| Formula | System | Method | Remark | Initial-state O 1s binding-energy shift (relative to its element's mean in the defect-free film) [eV] | Initial-state O 1s binding-energy shift (relative to the same atom without the defect) [eV] |
|---|---|---|---|---|---|
| a-InGaZnO4 (cooling rate 270 K/ps) | O atom (bonded to 1 Ga and 3 Zn; 2.50 Å from the defect) at interstitial H (charge +1; as a hydroxyl; nearest metals Ga at 2.5 Å, Ga at 2.6 Å, Ga at 2.7 Å, In at 2.8 Å and Zn at 2.8 Å) | r2SCAN meta-GGA | not checked against measurements; a learned potential made the glass; without the cell's charged background, about 0.2 eV higher per unit of positive charge; with the core hole its sign may differ | -0.71 | 0.03 |